Formula & Symmetry & Theory & Remark & Heat of formation [eV per atom] & lab value \\
\hline
Fe3MnNi4 & I4/mmm, no. 139 & PBEsol & doubtful: it includes the strain energy of another functional's geometry & 0.0 & - \\
TlGaTe2 (thallium gallium ditelluride) & R-3m, no. 166 & PET-OMat-S (machine-learned potential) & - & -0.2 & - \\
TiZr2SiO8 & Cmmm, no. 65 & AM05 & doubtful: it includes the strain energy of another functional's geometry & -3.1 & - \\
Bi2OsFeI2 & P2/m, no. 10 & SevenNet-0 (machine-learned potential) & - & 0.3 & - \\
Ti2ZrPb3O9 & P4/mmm, no. 123 & r²SCAN & - & -2.6 & - \\
Ga3LiLa & I-4m2, no. 119 & LDA & - & -0.6 & - \\
VCu2LaBa2O8 & P4/mmm, no. 123 & PBE & doubtful: it includes the strain energy of another functional's geometry & -2.3 & - \\
FeNi & P2/m, no. 10 & WC & - & 0.0 & - \\
GeSiO4 & P2, no. 3 & SevenNet-l3i5 (machine-learned potential) & - & -2.2 & - \\
SnTi2BaO6 & Fm-3m, no. 225 & PBEsol & - & -2.8 & - \\
SiSn & P-3m1, no. 164 & PBE & - & 0.3 & - \\
Heusler YCu2In & Fm-3m & r²SCAN & doubtful: it includes the strain energy of another functional's geometry & -0.4 & - \\
Pb4As2S5Te2 & R-3m & vdW-DF-cx & doubtful: it includes the strain energy of another functional's geometry & -0.4 & - \\
CdSi4 & Fmmm, no. 69 & PBEsol & - & 0.3 & - \\
InCdEu6 & P-6m2, no. 187 & PET-OMat-S (machine-learned potential) & - & -0.2 & - \\
NbTaO5 & Pmn2_1, no. 31 & RPBE & doubtful: it includes the strain energy of another functional's geometry & -2.6 & - \\
AlB4N5 & R3m, no. 160 & PBEsol & - & -1.2 & - \\
V3Zr2ErB5 & P6_3/mmc, no. 194 & PBE & - & -0.1 & - \\
VSiC2 & P3m1 & r²SCAN & - & -0.2 & - \\
SnCuO2 & P4mm, no. 99 & MACE-MPA-0 (machine-learned potential) & doubtful: it includes the strain energy of another functional's geometry & -0.9 & - \\
Ni5PtFe2 & Pmmm, no. 47 & PBE & - & -0.1 & - \\
Hf2SnBa3O9 & P4/mmm, no. 123 & r²SCAN & - & -3.3 & - \\
SiGe & Pmma, no. 51 & MS2 & - & 0.0 & - \\
NiPtCo2 & Cmmm, no. 65 & PBEsol & - & 0.0 & - \\
CoMnB2 & I-4m2, no. 119 & r²SCAN & doubtful: it includes the strain energy of another functional's geometry & -0.4 & - \\
NbTaO4 & Cmmm, no. 65 & r²SCAN+rVV10 & doubtful: it includes the strain energy of another functional's geometry & -2.8 & - \\
NbW3S6Se2 & P3m1, no. 156 & PBE & doubtful: it includes the strain energy of another functional's geometry & -0.8 & - \\
Ge3Si3N8 & R3, no. 146 & RPBE & doubtful: it includes the strain energy of another functional's geometry & -0.3 & - \\
AlInN2 & P4/mmm, no. 123 & PBEsol & - & -0.3 & - \\
Zr2CsP2 & I4/mmm, no. 139 & PBE & - & -0.8 & - \\
LaAsO4 & Cmc21 & SevenNet-l3i5 (machine-learned potential) & - & -2.2 & LaAsO4 (P21/c): formation enthalpy = -1556.9 kJ/mol (298 K) \\
SnHfZn4O8 & P2/m, no. 10 & r²SCAN & - & -2.1 & - \\